Calculated properties

At the PBEsol level, Fe7Ni5 (Pmm2) shows an average DOS within approximately ±0.4 eV of the Fermi level of 1.075 states/eV per atom, a spin polarization P close to the Fermi level of -29.14 % and a maximum local spin moment of 2.584 Bohr magnetons.

According to PBEsol, orthorhombic B4P3As (Amm2) (at the lattice parameters of B4P3Sb) has an isotropic shear modulus μ (Hill approximation) of 135.3 GPa, a VRH Young's modulus of 292.7 GPa, a Hill-averaged Poisson ratio of 0.082, a vL (polycrystal) of 9.408 km s⁻¹ and a transverse elastic wave velocity in the polycrystal of 6.348 km s⁻¹.

According to r²SCAN, tetragonal dialuminum tritelluride (I4_1md) (under uniaxial strain of +1.2% in the [110] direction) has a calculated energy band gap of 2.1 eV. Measurements on unstrained Al2Te3 (phase not stated) find a band gap of 2.5 eV.

At the HSE06 level, tetragonal sodium aluminum hexafluoride (I4/mmm) (external pressure of 5 GPa) shows a calculated minimum direct band gap of 7.647 eV.

According to PBEsol, rhombohedral rubidium azide (R-3m) has an isotropic shear modulus μ (Hill approximation) of 3.90 GPa, a VRH Young's modulus of 10.82 GPa, a stiffness matrix element C11 of 19.59 GPa, a stiffness matrix element C12 of 9.49 GPa and a stiffness matrix element C13 of 14.44 GPa.

According to PBEsol, cubic TiFeCoIn (F-43m) has an a of 5.970 Å, a mass density of 8.661 g/cm³ and an average nearest-neighbour interatomic distance of 2.585 Å.

At the BEEF-vdW level, tetragonal Ru3Ni2Cu (P4mm) shows an atomic volume of 13 A^3/atom.

At the HSE06 level, tetragonal V4Mn (I4/m) shows an average DOS within approximately ±0.2 eV of the Fermi level of 0.764 states/eV per atom.

According to AM05, trigonal Al2B6N5P3 (P3m1) (under uniaxial strain of -1% in the [1-100] direction) (remark: doubtful: the gap is so narrow that the bands may be crossed or inverted) has a calculated minimum direct band gap of 0.933 eV.

According to r²SCAN, tetragonal Sc3Cu4 (I4/mmm) (biaxial ε∥ = +1.6%, (001) plane) has an atomic volume of 17 A^3/atom.

According to M06-SX, C14H22CuN4 (P-1) has a magnetic moment per atom of 0.0 μ_B/atom.

According to LDA, Heusler MnFe2Si (biaxial ε∥ = +2%, (001) plane) has a local orbital moment on the most magnetic species of 0.020 Bohr magnetons, an energy difference ΔE with respect to the unstrained lattice of 3.286 meV atom⁻¹ and a half-trace of the in-plane stress tensor (compression negative) of 4.332 GPa.

At the HSE03 level, Mo2Co5Rh (Amm2) shows a magnetic moment per atom of 0.8 μ_B/atom.

According to PBEsol+DMFT, orthorhombic Fe5Ru4Si3 (Imm2) has a largest local d moment surviving at long times in the paramagnet of 2.593 Bohr magnetons and a largest instantaneous d-shell magnetic moment of 2.804 Bohr magnetons.

At the r²SCAN level, HfFeNi6 (P4/mmm) shows an average DOS within approximately ±0.2 eV of the Fermi level of 0.530 states/eV per atom, a spin polarization P close to the Fermi level of -64.50 % and a maximum local spin moment of 3.269 Bohr magnetons.

At the PET-OMat-S (machine-learned potential) level, monoclinic PtPdIr6Si4 (Pm) shows an E_f of -0.5 eV per atom.